{"compound": "TiPt₈", "system": "(100)-oriented film, about 8 Å thick", "method": "LDA+SOC", "N(E) within ~0.2 eV of E_F [states/eV per atom]": 1.260}
{"compound": "(100) tetragonal ZrTaC₂ surface", "space_group": "P4/nmm", "system": "4.8 Å film", "method": "r2SCAN", "N(E) within ~0.2 eV of E_F [states/eV per atom]": 0.402}
{"compound": "tetragonal CoAgAl₂", "space_group": "I4̄m2", "method": "HSE06", "N(E) within ~0.2 eV of E_F [states/eV per atom]": 0.238, "average Fermi velocity [10⁵ m/s]": 7.850}
{"compound": "Ru₄RhAl₅", "system": "(110)-oriented film, about 9 Å thick ({310} on the underlying cubic axes)", "method": "r2SCAN", "N(E) within ~0.2 eV of E_F [states/eV per atom]": 0.775}
{"compound": "(100) tetragonal Ta₆CrRu surface", "space_group": "I4/mmm", "system": "8.9 Å film", "method": "vdW-DF-cx", "N(E) within ~0.2 eV of E_F [states/eV per atom]": 0.985}
{"compound": "(010) monoclinic La₂Mo₂C₃ surface", "space_group": "C2/m", "system": "5.1 Å film", "method": "PBEsol", "N(E) within ~0.2 eV of E_F [states/eV per atom]": 0.618}
{"compound": "Mg₂Pd₂Ga₃", "system": "(001)-oriented film, about 12 Å thick (on the ordered crystal's own axes), with Zn for the outermost Ga", "method": "PBEsol", "remark": "doubtful", "N(E) within ~0.2 eV of E_F [states/eV per atom]": 0.339}
{"compound": "(100) tetragonal SrCu₂As₂ surface", "space_group": "P4/nmm", "system": "6.4 Å film", "method": "HSE06", "N(E) within ~0.2 eV of E_F [states/eV per atom]": 0.341}
{"compound": "CoNi2InSb", "space_group": "P-6m2", "system": "(11-20) surface, 6.2 Å film", "method": "HSE06", "N(E) within ~0.2 eV of E_F [states/eV per atom]": 0.535}
{"compound": "PtNi3Al4", "space_group": "I4/mmm", "system": "(100) surface, 8.2 Å film", "method": "BEEF-vdW", "N(E) within ~0.2 eV of E_F [states/eV per atom]": 0.441}
{"compound": "(110) cubic MoCo₂Al surface", "space_group": "Fm3̄m", "system": "4.1 Å film", "method": "PBEsol+SOC", "remark": "doubtful", "N(E) within ~0.2 eV of E_F [states/eV per atom]": 1.106}
{"compound": "Ti3Sb", "space_group": "I4/mcm", "system": "(101) surface, 7.0 Å film", "method": "r2SCAN", "N(E) within ~0.2 eV of E_F [states/eV per atom]": 1.076}
{"compound": "TaMn2Ge", "space_group": "Fm-3m", "system": "(110) surface, 4.2 Å film", "method": "r2SCAN", "N(E) within ~0.2 eV of E_F [states/eV per atom]": 0.611, "spin polarization P close to the Fermi level [%]": 6.20, "largest atomic spin magnetic moment [μB]": 3.383}
{"compound": "(001) orthorhombic MoCoGe surface", "space_group": "Pnma", "system": "13.9 Å film", "method": "SCAN+rVV10", "N(E) within ~0.2 eV of E_F [states/eV per atom]": 0.816}
{"compound": "Sc₂GaSn₃", "system": "(001)-oriented film, about 8 Å thick (on the ordered crystal's own axes), with Al for the outermost Sn", "method": "MVS", "remark": "doubtful", "N(E) within ~0.2 eV of E_F [states/eV per atom]": 0.889}
{"compound": "(0001) rhombohedral Fe₂Co₂Al surface", "space_group": "R3̄m", "system": "8.3 Å film", "method": "PBEsol", "N(E) within ~0.2 eV of E_F [states/eV per atom]": 0.571, "spin polarization P close to the Fermi level [%]": -30.76, "largest atomic spin magnetic moment [μB]": 2.792, "magneto-crystalline anisotropy energy per atom (positive values indicate an easy axis) [meV atom⁻¹]": 0.007, "MCA energy per film area (positive: easy axis, negative: easy plane) [mJ/m²]": 0.080, "orbital magnetic moment of the most magnetic element [μB]": 0.053}
{"compound": "(100) orthorhombic Y₂RhNiAl surface", "space_group": "Imm2", "system": "6.2 Å film", "method": "r2SCAN+rVV10", "N(E) within ~0.2 eV of E_F [states/eV per atom]": 0.648}
{"compound": "PtB", "space_group": "I4/mmm", "method": "r2SCAN", "N(E) within ~0.2 eV of E_F [states/eV per atom]": 0.091}
{"compound": "(110) monoclinic MgHf₂S₄ surface", "space_group": "C2/m", "system": "10.2 Å film", "method": "r2SCAN", "N(E) within ~0.2 eV of E_F [states/eV per atom]": 0.326}
{"compound": "Fe2Ni3Cu", "space_group": "P4/mmm", "system": "(110) surface, 3.5 Å film", "method": "r2SCAN", "N(E) within ~0.2 eV of E_F [states/eV per atom]": 0.763, "spin polarization P close to the Fermi level [%]": -63.91, "largest atomic spin magnetic moment [μB]": 3.330}
{"compound": "tetragonal Zr₅RuFe₄", "space_group": "P4/mmm", "method": "HSE06", "N(E) within ~0.2 eV of E_F [states/eV per atom]": 0.524, "spin polarization P close to the Fermi level [%]": -23.36, "largest atomic spin magnetic moment [μB]": 2.433}
{"compound": "trigonal Rh₂Co", "space_group": "P3̄m1", "method": "r2SCAN+rVV10", "N(E) within ~0.2 eV of E_F [states/eV per atom]": 1.139, "spin polarization P close to the Fermi level [%]": -22.01, "largest atomic spin magnetic moment [μB]": 2.085}
{"compound": "Pd4Cu3Ga2", "system": "(10-10) film, about 7 Å thick (on the ordered crystal's own axes), with Zn for the outermost Cu", "method": "PBEsol", "remark": "doubtful", "N(E) within ~0.2 eV of E_F [states/eV per atom]": 0.379}
{"compound": "(010) monoclinic Bi₃SeS₃ surface", "space_group": "P2₁/m", "system": "9.6 Å film", "method": "rev-vdW-DF2", "N(E) within ~0.2 eV of E_F [states/eV per atom]": 0.173}